Within r2SCAN, In3Al2As4Sb (space group R3m) is found to have a lattice constant a of 4.254 Å, a c of 52.46 Å, a density of 4.968 g/cm^3 and an average distance from each atom to its closest neighbor of 2.573 Å. L12-ordered PtFe3 (+1.5% biaxial strain parallel to (111)) was studied in r2SCAN, where its lattice constant a equals 3.744 Å, its density equals 11.49 g/cm^3, its average distance from each atom to its closest neighbor equals 2.606 Å, its shortest bond length from Fe to its first coordination sphere equals 2.606 Å, its largest Fe–ligand distance in the first coordination shell equals 2.688 Å and its (111) out-of-plane strain equals -3.138 %. When unstrained PtFe3 (L1_2, Pm-3m) is measured, a = 3.75 Å. Within r2SCAN, Zr2N (zirconium nitride) (space group I41/amd) (+3% biaxial strain parallel to (001)) is found to have a lattice constant a of 4.658 Å, a c of 9.410 Å, a density of 6.391 g/cm^3, an average distance from each atom to its closest neighbor of 2.206 Å, a shortest bond length from N to its first coordination sphere of 2.206 Å and a largest N–ligand distance in the first coordination shell of 2.334 Å. Within r2SCAN, Au8SF6 (space group R-3) is found to have a lattice constant a of 9.253 Å and a density of 11.74 g/cm^3. SrNiGe2 (space group R-3m) was studied in r2SCAN, where its lattice constant a equals 4.030 Å, its c equals 17.25 Å, its density equals 5.989 g/cm^3 and its average distance from each atom to its closest neighbor equals 2.621 Å. Within r2SCAN, InGa6P5As2 (space group R3m) is found to have a lattice constant a of 3.937 Å, a c of 67.88 Å, a density of 4.581 g/cm^3 and an average distance from each atom to its closest neighbor of 2.391 Å. Mg2CdZnO4 (magnesium cadmium zinc oxide) (space group R-3m) (at a pressure of 10 GPa) was studied in r2SCAN, where its lattice constant a equals 3.012 Å, its c equals 29.94 Å, its density equals 6.148 g/cm^3, its average distance from each atom to its closest neighbor equals 2.109 Å, its shortest bond length from Zn to its first coordination sphere equals 2.123 Å and its largest Zn–ligand distance in the first coordination shell equals 2.123 Å. Ba4Sn3O10 (space group I4/mmm) was studied in r2SCAN, where its lattice constant a equals 4.143 Å, its c equals 29.83 Å, its density equals 6.912 g/cm^3 and its average distance from each atom to its closest neighbor equals 2.235 Å.